First-principles data

Zr2Pd2InSb (I-42d), Ir substituting for Pd, 1 in 8 by DFT (r2SCAN) → a-axis length 6.349 Å, unit cell dimension c 12.78 Å, mean distance between the dopant and its 8 nearest neighbours 2.737 Å, change in average atomic volume 0.142 %
Be2Hf (P6/mmm), Ga substituting for Be, 1 in 24 by DFT (r2SCAN) → a-axis length 3.798 Å, unit cell dimension c 3.167 Å, mean distance between the dopant and its 3 nearest neighbours 2.250 Å, change in average atomic volume 1.143 %
orthorhombic AgGaSSe (I212121), Hg incorporated on the Ag sublattice (Hg_Ag), 1/10 substitution by DFT (r2SCAN) → a-axis length 5.806 Å, unit-cell edge length b 6.024 Å, unit cell dimension c 10.71 Å, mean distance between the dopant and its 4 nearest neighbours 2.746 Å, change in average atomic volume 1.400 %
SnGe5N8 (I-4) by DFT (r2SCAN) → a-axis length 6.907 Å, unit cell dimension c 6.980 Å
CsTaP2O8 (C2/m), F substituting for O (site 2 of 3), 1 in 24 by DFT (r2SCAN) → a-axis length 8.817 Å, unit-cell edge length b 5.307 Å, unit cell dimension c 8.738 Å, mean nearest-neighbor distance d_NN of the dopant site 1.566 Å, change in average atomic volume 0.456 %
monoclinic Ga4VO8 (C2/m), Co incorporated on the Ga sublattice (Co_Ga) (4-fold site), 1/8 substitution by DFT (r2SCAN) → a-axis length 12.25 Å, unit-cell edge length b 3.031 Å, unit cell dimension c 9.441 Å, mean distance between the dopant and its 4 nearest neighbours 1.897 Å, change in average atomic volume 0.196 %
MgCdZnO3 (C2/m), In substituting for Cd, 25% In by DFT (r2SCAN) → a-axis length 13.99 Å, unit-cell edge length b 3.099 Å, unit cell dimension c 6.241 Å, mean distance between the dopant and its 6 nearest neighbours 2.239 Å, change in average atomic volume 1.630 %
hexagonal PdGaO2 (P63/mmc), Si incorporated on the Ga sublattice (Si_Ga), 25% Si substitution by DFT (r2SCAN) → a-axis length 2.899 Å, unit cell dimension c 12.29 Å, mean distance between the dopant and its 6 nearest neighbours 1.879 Å, change in average atomic volume -1.450 %